Formula, Case, Method, Remark, Result
Si-substituted Pd(100) (one host atom replaced in the top layer), -, rev-vdW-DF2, this method missed its lab check on pure metals, "substitution energy (Si taken from solid Si, Pd returned to solid Pd) -2.25 eV; segregation energy (from the like site 3.9 Å deep, negative if this site is favored) -0.25 eV"
GaAs (gallium arsenide), "vacancy-nitrogen pair (V_As–N_As), charge 0, spin 1/2, about C1 symmetry, nucleus: N with 4 Ga at 2.04 to 2.07 Å, part of the defect, 2.07 Å from the atom with the most spin", r2SCAN on HSE06 geometries, this charge is never the stable one, quadrupole coupling eQVzz/h of ¹⁴N -0.49 MHz; net spin on the atom (in its Voronoi cell) 0.079 electrons
amorphous Ga-Zn oxide (Ga:Zn = 2:1), "O atom (neighbours Zn at 1.86 Å (which has 3 O), Zn at 1.90 Å (4 O), Zn at 1.91 Å (4 O); 2.55 Å from the defect) at interstitial H (charge 0; as H on metal; nearest metals Zn at 1.7 Å, Zn at 2.8 Å, Ga at 3.2 Å, Ga at 3.3 Å and Ga at 3.4 Å)", LAK on r2SCAN geometries, a learned potential made the glass; this form is never the stable one in HSE06, isotropic ¹⁷O hyperfine coupling -41.0 MHz; principal ¹⁷O hyperfine value (smallest in size) -7.0 MHz; principal ¹⁷O hyperfine value (middle in size) -7.0 MHz; principal ¹⁷O hyperfine value (largest in size) -109 MHz
intermediate in the aqueous cleavage of the Si-O bond of Si(CH3)(OH)2-OSiH3 (a cluster model of a low-k organosilicate) by acid hydrolysis with H3O⁺, "3 further explicit waters, etchant at 1 mol/L, associative path; at this point: adduct", B3LYP-D4/C-PCM, -, Si-O distance (bond to the leaving group) 1.847 Å
gas-phase DEA reaction e⁻ + PtF → Pt + F⁻, -, PBE0-D3(BJ)//ωB97X-D3(BJ), not checked against measurements; a ground state's spin is unsure, thermochemical threshold energy at 0 K 0.21 eV
bare tungsten(110), "reaction Hf(NEtMe)4 → C12H31HfN4* + H* (by C-H scission; Hf(NEtMe)4 = tetrakis(ethylmethylamido)hafnium) at a full inhibitor layer of butanal (bound by butanal → C4H7O* + ½ H2; 4.0 per nm²), less one molecule per cell,, cell footprint 1.48 nm², gas pressure set to 10 Pa", transition-state theory on rev-vdW-DF2//r2SCAN+rVV10, "not checked against measurements; a product has no bond to the surface, and might desorb; with estimated vibrations", log10 of the reverse rate constant in s⁻¹ (250 °C) 7.5
W(110) (bare) against a-Si3N4 terminated by NH2 at 4.3 per nm² and NH at 4.3 per nm², "initial uptake of MoCl5 after the inhibitor 1,3-diisopropylimidazol-2-ylidene (100 Pa; a full layer wherever it stays), P_prec = 10 Pa", transition-state theory on rev-vdW-DF2//r2SCAN+rVV10 (no better than guessing on published processes), "this method missed its lab check on sticking probabilities; first steps on ideal surfaces, not a film's selectivity; one patch of a glass that a learned potential made; the slab has a lower form; this approach missed its lab check on selectivity; uptake on Si3N4 may be too high; uptake on W(110) may be too high", log10 of the uptake rate on W(110) over that on Si3N4 (250 °C) 0.0; log10 of the uptake rate on W(110) over that on Si3N4 (400 °C) 0.5
amorphous InGaZnO4 of low density (5.53 g/cm³), "O atom (bonded to 1 In, 2 Ga and 1 Zn at 1.84 to 2.41 Å), defect-free, quenched sample 1", r2SCAN, such values missed their lab check; a learned potential made the glass, quadrupole coupling C_Q of ¹⁷O -3.48 MHz; field-gradient asymmetry η 0.54
pair of neutral S and Sc atoms in vacuum, "energies in the center-of-mass system, collision at zero impact parameter, lowest state found", scalar-relativistic CCSD(T), "not checked against measurements; less sure, as one determinant describes the pair poorly", distance of closest approach (at 10 eV) 1.435 Å
clean (111) surface of iridium, "C atom (bonded to H and 2 C, and to Ir of the surface; one of 3 alike) of intact adsorbed pyridine, surface concentration Γ = 0.98 nm⁻²", r2SCAN+rVV10, -, bond length C-H 1.09 Å; shortest bond length C-C 1.43 Å; longest bond length C-C 1.47 Å; bond length C-Ir (to the surface) 2.19 Å; height above the adsorbate-free surface's top heavy atom 2.2 Å
dissociative electron capture by gaseous BiF5 to give BiF4⁻ and atomic fluorine, -, r2SCAN-D4//ωB97X-D3(BJ), not checked against measurements, thermochemical threshold energy at 0 K -2.52 eV
"NH2/NH-terminated amorphous Si3N4 (4.3 NH2/nm², 4.3 NH/nm²)", "tetrakis(dimethylamido)hafnium adsorbed on a full inhibitor layer of 2,2,6,6-tetramethyl-3,5-heptanedione (enol) (bound by Hthd + NH2* → C11H19O2* + NH3; 1.7 per nm²), cell footprint 1.16 nm²", transition-state theory on ωB97M-V//r2SCAN+rVV10, not checked against measurements; one patch of a glass that a learned potential made; the slab has a lower form; with estimated vibrations, log10 of the rate constant of molecular desorption in s⁻¹ (150 °C) 11.0; log10 of the rate constant of molecular desorption in s⁻¹ (250 °C) 12.5
bare molybdenum(110), "reaction GaMe3 → C3H8Ga* + H* (by C-H scission; GaMe3 = trimethylgallium) at a full inhibitor layer of butanethiol (bound by BuSH → C4H9S* + ½ H2; 5.9 per nm²), less one molecule per cell,, cell footprint 1.54 nm²", r2SCAN+rVV10, -, Bader charge of the reacting Mo atom at the transition state 0.29 e; Bader charge of the reacting C atom at the transition state -0.67 e; Bader charge of the reacting H atom at the transition state -0.12 e
the gas-phase dissociative ionization e⁻ + MoCp(NH2) → MoCp⁺ + NH2 + 2 e⁻, -, PBE0-D3(BJ)//ωB97X-D3(BJ), not checked against measurements, thermochemical threshold energy at 0 K 9.96 eV
"aqueous conversion of [Sc(NH3)(H2O)7]³⁺ (square antiprismatic, singlet) to [Sc(NH3)(H2O)5]³⁺ (octahedral, singlet)", water gained or lost referenced to the liquid, LC-ωPBE-D3(BJ)/SMD//B3LYP-D4 with no outer waters, not checked against measurements, standard Gibbs energy change at 25 °C -21.6 kJ/mol
"methylated amorphous SiO2 (a model of SiOCH), with 2.8 Si-CH3 and 1.4 OH per nm², carrying the product of O-H* + Ru(dmbd)(CO)3 → O-Ru(CO)3(dmbd·H)*", "reaction Ru(CO)3(dmbd·H)* + H2 → RuH(CO)3(dmbd·H)* + H* (with that H on an atom that held the fragment), 1.45 nm² cell", r2SCAN+rVV10, one patch of a glass that a learned potential made; the slab may have a lower form, length of the new H-O bond in the product 0.97 Å; length of the new Ru-H bond in the product 1.64 Å